Calculated properties

gaseous SeF5, name: selenium pentafluoride by binary-encounter-Bethe (BEB) theory on G0W0 levels//ωB97X-D3(BJ) (remark: not checked against measurements) → electron-impact total ionization cross section (TICS) at 200 eV 8.16 Å², electron-impact total ionization cross section (TICS) at 500 eV 5.44 Å², electron-impact total ionization cross section (TICS) at 1000 eV 3.47 Å²
gaseous SnF4(AsH3), name: (arsine)tetrafluorotin by binary-encounter-Bethe (BEB) theory on G0W0 levels//ωB97X-D3(BJ) (remark: not checked against measurements) → electron-impact total ionization cross section (TICS) at 200 eV 10.5 Å², electron-impact total ionization cross section (TICS) at 500 eV 6.60 Å², electron-impact total ionization cross section (TICS) at 1000 eV 4.12 Å²
gaseous SnHCl3, name: trichlorohydridotin by binary-encounter-Bethe (BEB) theory on G0W0 levels//ωB97X-D3(BJ) (remark: not checked against measurements) → electron-impact total ionization cross section (TICS) at 200 eV 10.0 Å², electron-impact total ionization cross section (TICS) at 500 eV 5.64 Å², electron-impact total ionization cross section (TICS) at 1000 eV 3.36 Å²
gaseous InHF2, name: difluorohydridoindium by binary-encounter-Bethe (BEB) theory on G0W0 levels//ωB97X-D3(BJ) (remark: not checked against measurements) → electron-impact total ionization cross section (TICS) at 200 eV 6.25 Å², electron-impact total ionization cross section (TICS) at 500 eV 4.16 Å², electron-impact total ionization cross section (TICS) at 1000 eV 2.66 Å²
gaseous TaF5(C2H4), name: (ethylene)pentafluorotantalum by binary-encounter-Bethe (BEB) theory on G0W0 levels//ωB97X-D3(BJ) (remark: not checked against measurements) → electron-impact total ionization cross section (TICS) at 200 eV 12.9 Å², electron-impact total ionization cross section (TICS) at 500 eV 8.32 Å², electron-impact total ionization cross section (TICS) at 1000 eV 5.25 Å²
gaseous SiCl4, name: silicon tetrachloride by binary-encounter-Bethe (BEB) theory on G0W0 levels//ωB97X-D3(BJ) (remark: not checked against measurements) → electron-impact total ionization cross section (TICS) at 200 eV 11.4 Å², electron-impact total ionization cross section (TICS) at 500 eV 6.52 Å², electron-impact total ionization cross section (TICS) at 1000 eV 3.90 Å²
gaseous BMeF2, name: difluoro(methyl)borane by binary-encounter-Bethe (BEB) theory on G0W0 levels//ωB97X-D3(BJ) (remark: not checked against measurements) → electron-impact total ionization cross section (TICS) at 200 eV 5.78 Å², electron-impact total ionization cross section (TICS) at 500 eV 3.67 Å², electron-impact total ionization cross section (TICS) at 1000 eV 2.30 Å²
gaseous NCO, name: the neutral radical of the isocyanato ligand by binary-encounter-Bethe (BEB) theory on G0W0 levels//ωB97X-D3(BJ) (remark: not checked against measurements) → electron-impact total ionization cross section (TICS) at 200 eV 3.80 Å², electron-impact total ionization cross section (TICS) at 500 eV 2.38 Å², electron-impact total ionization cross section (TICS) at 1000 eV 1.48 Å²
gaseous BF3(NCMe), name: (acetonitrile)trifluoroboron by binary-encounter-Bethe (BEB) theory on G0W0 levels//ωB97X-D3(BJ) (remark: not checked against measurements) → electron-impact total ionization cross section (TICS) at 200 eV 9.57 Å², electron-impact total ionization cross section (TICS) at 500 eV 6.12 Å², electron-impact total ionization cross section (TICS) at 1000 eV 3.85 Å²